Calculated properties

ωB97M-V//ωB97X-D3(BJ) gives the gas-phase dissociative electron attachment e⁻ + W(CO)5(NMe3) → W(CO)5⁻ + NMe3 (remark: not checked against measurements) a thermodynamic threshold energy at 0 K of -0.53 eV.
HISS + transition-state theory with r²SCAN prefactors predicts that H interstitial in amorphous In-La-O (In:La = 5:1) (average over sites) (remark: a learned potential made the glass; not checked against measurements) has a lg(k/s⁻¹) for the lowest-barrier H jump from metal to metal at 100 °C in charge state -1 of 4.8, a lg(k/s⁻¹) for the lowest-barrier H jump from metal to metal at 250 °C in charge state -1 of 7.1 and a lg(k/s⁻¹) for the lowest-barrier H jump from metal to metal at 400 °C in charge state -1 of 8.4.
harmonic transition-state theory on RPBE//rev-vdW-DF2 predicts that CHNH2(ads) → CNH2(ads) + H(ads) on tetragonal MoSi2(110) (Mo/Si termination) has a log10 of the rate constant of the forward reaction in s⁻¹ at 200 °C of 7.8, a log10 of the rate constant of the forward reaction in s⁻¹ at 300 °C of 8.7, a log10 of the rate constant of the forward reaction in s⁻¹ at 400 °C of 9.4 and a common logarithm of the rate constant of the back reaction in s⁻¹ per site, at 300 °C and unit coverages of 6.1.
RPBE//rev-vdW-DF2 predicts that the step Al(CH3)2Cl* + ZrF4* → Al(CH3)2ClF* + ZrF3* on ZrAl3(110) (D0_23 structure, Al-terminated) (remark: only an estimate, as no saddle converged; further bonds break past the saddle) has an ETS − EIS, with the reactants adsorbed separately as the initial state of 1.28 eV.